Crystal, System, Functional, Remark, Result
a-In–Ga–Zn–O with cation ratio In:Ga:Zn = 1:4:1, "O atom (neighbours Ga at 1.83 Å (which has 4 O), Zn at 1.98 Å (5 O), In at 2.12 Å (5 O); 3.23 Å from the defect) at an O vacancy holding one H (charge 0; as H on metal; the missing O was bonded to 1 In, 1 Ga and 1 Zn; nearest metals In at 1.9 Å, Ga at 1.9 Å, Zn at 2.3 Å, Ga at 3.5 Å and Ga at 3.7 Å)", LAK on r2SCAN geometries, a learned potential made the glass; it may ionize in a larger cell; this form is never the stable one in HSE06, integrated s spin density within the atom's PAW sphere 0.007 electrons; p-electron spin moment of the atom within its PAW sphere 0.034 electrons
amorphous In-Ga-Zn oxide (In:Ga:Zn = 1:3:6), "Ga atom (neighbours O at 1.87, 1.89, 1.93, 1.99 and 2.01 Å; nearest metal Zn at 2.80 Å; 3.84 Å from the defect) at an O vacancy holding one H (charge 0; as H on metal; the missing O was bonded to 2 Ga and 1 Zn; nearest metals Ga at 1.7 Å, Zn at 2.0 Å, Ga at 2.3 Å, Zn at 3.2 Å and Ga at 3.3 Å)", r2SCAN, a learned potential made the glass; this form is never the stable one in HSE06, integrated s spin density within the atom's PAW sphere 0.004 electrons; p-electron spin moment of the atom within its PAW sphere 0.004 electrons; d contribution to the atomic spin moment inside the PAW sphere 0.001 electrons
amorphous In-Zn-O with In:Zn = 1:1, "In atom (neighbours O at 2.10, 2.17, 2.18 and 2.20 Å; H at 1.83 Å; nearest metal In at 3.25 Å; 1.83 Å from the defect) at an O vacancy holding one H (charge 0; as H on metal; the missing O was bonded to 3 In; nearest metals In at 2.0 Å, In at 2.3 Å, Zn at 2.8 Å, In at 2.8 Å and Zn at 3.2 Å)", LAK on r2SCAN geometries, a learned potential made the glass; it may ionize in a larger cell; this form is never the stable one in HSE06, integrated s spin density within the atom's PAW sphere -0.003 electrons; p-electron spin moment of the atom within its PAW sphere -0.002 electrons; d contribution to the atomic spin moment inside the PAW sphere 0.004 electrons
a-In–Ga–Zn–O with cation ratio In:Ga:Zn = 2:3:1, "H atom (neighbours Ga at 1.67 Å (which has 4 O); nearest O at 2.43 and 2.56 Å) at an O vacancy holding one H (charge 0; as H on metal; the missing O was bonded to 1 In, 2 Ga and 1 Zn; nearest metals Ga at 1.9 Å, Zn at 2.1 Å, Ga at 2.5 Å, In at 2.7 Å and Ga at 3.3 Å)", r2SCAN, a learned potential made the glass; it may ionize in a larger cell; this form is never the stable one in HSE06, integrated s spin density within the atom's PAW sphere 0.007 electrons
"a-InGaZnO₄ (low density, 5.24 g/cc)", "Ga atom (neighbours O at 1.80, 1.84, 1.85 and 1.86 Å; nearest metal In at 2.97 Å; 4.5 Å from the defect) at an O vacancy holding one H (charge 0; as H on metal; the missing O was bonded to 2 Ga and 1 Zn; nearest metals Zn at 1.6 Å, Ga at 1.9 Å, Ga at 2.7 Å, Zn at 2.8 Å and Zn at 3.6 Å)", HSE06 on r2SCAN geometries, a learned potential made the glass; this form is never the stable one in HSE06, integrated s spin density within the atom's PAW sphere 0.002 electrons; p-electron spin moment of the atom within its PAW sphere 0.002 electrons; d contribution to the atomic spin moment inside the PAW sphere 0.001 electrons
amorphous In-Ga-O with In:Ga = 1:5, "Ga atom (neighbours O at 1.84, 1.85, 1.90 and 1.91 Å; nearest metal Ga at 3.07 Å; 3.9 Å from the defect) at an O vacancy holding one H (charge 0; as H on metal; the missing O was bonded to 1 In and 2 Ga; nearest metals Ga at 1.8 Å, Ga at 2.2 Å, In at 2.2 Å, Ga at 2.9 Å and Ga at 3.3 Å)", r2SCAN, a learned potential made the glass; it may ionize in a larger cell; this form is never the stable one in HSE06, integrated s spin density within the atom's PAW sphere 0.007 electrons; p-electron spin moment of the atom within its PAW sphere 0.007 electrons; d contribution to the atomic spin moment inside the PAW sphere 0.007 electrons
amorphous Ga-Zn-O with Ga:Zn = 2:1, "Ga atom (neighbours O at 1.83, 1.85, 1.88 and 1.93 Å; nearest metal Zn at 2.92 Å; 3.78 Å from the defect) at an O vacancy (charge +1; the missing O was bonded to 3 Ga; nearest metals Ga at 1.6 Å, Ga at 2.1 Å, Ga at 2.2 Å, Ga at 3.1 Å and Zn at 3.3 Å)", r2SCAN, a learned potential made the glass; this form is never the stable one in HSE06, integrated s spin density within the atom's PAW sphere 0.003 electrons; p-electron spin moment of the atom within its PAW sphere 0.004 electrons; d contribution to the atomic spin moment inside the PAW sphere 0.001 electrons
amorphous In-Ga-Zn oxide (In:Ga:Zn = 2:1:1), "O atom (neighbours Ga at 1.83 Å (which has 3 O), Zn at 1.99 Å (4 O), In at 2.18 Å (6 O); 3.35 Å from the defect) at an O vacancy with one H 3.2 Å away (charge 0; as H on metal; the missing O was bonded to 2 Ga and 1 Zn; the metals nearest to the vacant site are Ga at 1.8 Å, In at 1.9 Å, Zn at 1.9 Å, Ga at 3.2 Å and Ga at 3.3 Å)", LAK on r2SCAN geometries, a learned potential made the glass; this form is never the stable one in HSE06, integrated s spin density within the atom's PAW sphere 0.005 electrons; p-electron spin moment of the atom within its PAW sphere 0.065 electrons
a-In–Ga–Zn–O with cation ratio In:Ga:Zn = 2:1:3, "O atom (neighbours Zn at 1.85 Å (which has 3 O), Zn at 1.92 Å (4 O), In at 2.09 Å (5 O); 2.56 Å from the defect) at an O vacancy with one H 3.0 Å away (charge 0; as H on metal; the missing O was bonded to 2 In and 2 Zn; the metals nearest to the vacant site are In at 1.8 Å, Zn at 2.1 Å, Zn at 2.1 Å, Zn at 2.5 Å and Zn at 3.4 Å)", LAK on r2SCAN geometries, a learned potential made the glass; the structure isn't a minimum in HSE06; this form is never the stable one in HSE06, integrated s spin density within the atom's PAW sphere 0.005 electrons; p-electron spin moment of the atom within its PAW sphere 0.042 electrons
a-In–Ga–Zn–O with cation ratio In:Ga:Zn = 4:2:3, "O atom (neighbours Ga at 1.84 Å (which has 3 O), In at 2.17 Å (6 O), In at 2.19 Å (6 O), Zn at 2.49 Å (5 O); 2.72 Å from the defect) at an O vacancy holding one H (charge 0; as H on metal; the missing O was bonded to 1 In, 1 Ga and 2 Zn; nearest metals Zn at 1.8 Å, Ga at 1.9 Å, Zn at 2.1 Å, In at 2.6 Å and Zn at 3.3 Å)", r2SCAN, a learned potential made the glass; it may ionize in a larger cell; this form is never the stable one in HSE06, integrated s spin density within the atom's PAW sphere 0.008 electrons; p-electron spin moment of the atom within its PAW sphere 0.035 electrons
amorphous Ga₂O₃, "Ga atom (neighbours O at 1.81, 1.90, 1.92 and 2.03 Å; nearest metal Ga at 2.84 Å; 2.18 Å from the defect) at an O vacancy with one H 2.1 Å away (charge 0; as H on metal; the missing O was bonded to 2 Ga; the metals nearest to the vacant site are Ga at 1.2 Å, Ga at 2.2 Å, Ga at 3.2 Å, Ga at 3.5 Å and Ga at 3.5 Å)", r2SCAN, a learned potential made the glass; this form is never the stable one in HSE06, integrated s spin density within the atom's PAW sphere 0.011 electrons; p-electron spin moment of the atom within its PAW sphere 0.016 electrons; d contribution to the atomic spin moment inside the PAW sphere 0.008 electrons
amorphous In-Zn oxide (In:Zn = 2:1), "Zn atom (neighbours O at 1.93, 1.95 and 2.05 Å; H at 1.72 Å; nearest metal Zn at 2.81 Å; 1.72 Å from the defect) at an O vacancy with one H 3.3 Å away (charge 0; as H on metal; the missing O was bonded to 1 In and 2 Zn; the metals nearest to the vacant site are In at 2.0 Å, In at 2.0 Å, In at 2.6 Å, In at 2.7 Å and In at 3.8 Å)", r2SCAN, a learned potential made the glass; it may ionize in a larger cell; this form is never the stable one in HSE06, integrated s spin density within the atom's PAW sphere 0.005 electrons; p-electron spin moment of the atom within its PAW sphere 0.011 electrons; d contribution to the atomic spin moment inside the PAW sphere 0.006 electrons
amorphous Ga-Zn-O with Ga:Zn = 1:5, "Zn atom (neighbours O at 1.91, 1.96, 1.98 and 2.19 Å; nearest metal Zn at 2.87 Å; 4.74 Å from the defect) at an O vacancy holding one H (charge 0; as H on metal; the missing O was bonded to 1 Ga and 3 Zn; nearest metals Zn at 1.6 Å, Ga at 1.9 Å, Zn at 2.3 Å, Zn at 2.3 Å and Ga at 3.2 Å)", LAK on r2SCAN geometries, a learned potential made the glass; it may ionize in a larger cell; this form is never the stable one in HSE06, integrated s spin density within the atom's PAW sphere 0.002 electrons; p-electron spin moment of the atom within its PAW sphere 0.000 electrons; d contribution to the atomic spin moment inside the PAW sphere 0.003 electrons
a-In–Ga–Zn–O with cation ratio In:Ga:Zn = 3:1:2, "H atom (neighbours Ga at 1.65 Å (which has 4 O), In at 2.38 Å (3 O); nearest O at 2.71 and 2.73 Å) at an O vacancy holding one H (charge 0; as H on metal; the missing O was bonded to 2 In and 1 Ga; nearest metals Ga at 1.8 Å, In at 2.4 Å, In at 2.5 Å, Ga at 3.1 Å and Zn at 3.2 Å)", r2SCAN, a learned potential made the glass; it may ionize in a larger cell; this form is never the stable one in HSE06, integrated s spin density within the atom's PAW sphere 0.027 electrons
a-In–Ga–Zn–O with cation ratio In:Ga:Zn = 2:1:2, "H atom (neighbours In at 1.79 Å (which has 5 O), In at 1.98 Å (5 O); nearest O at 2.47 and 2.52 Å) at an O vacancy with one H 3.8 Å away (charge 0; as H on metal; the missing O was bonded to 2 In and 1 Zn; the metals nearest to the vacant site are Zn at 1.6 Å, Ga at 1.8 Å, Zn at 2.2 Å, Zn at 3.1 Å and In at 3.1 Å)", HSE06 on r2SCAN geometries, a learned potential made the glass; this form is never the stable one in HSE06, integrated s spin density within the atom's PAW sphere 0.002 electrons
amorphous In-Zn-O with In:Zn = 1:5, "Zn atom (neighbours O at 1.87 and 1.98 Å; H at 1.75 Å; nearest metal Zn at 2.47 Å; 1.65 Å from the defect) at an O vacancy holding one H (charge 0; as H on metal; the missing O was bonded to 1 In and 3 Zn; nearest metals Zn at 1.7 Å, Zn at 2.0 Å, Zn at 2.2 Å, In at 2.7 Å and Zn at 3.2 Å)", r2SCAN, a learned potential made the glass, integrated s spin density within the atom's PAW sphere 0.027 electrons; p-electron spin moment of the atom within its PAW sphere 0.054 electrons; d contribution to the atomic spin moment inside the PAW sphere 0.018 electrons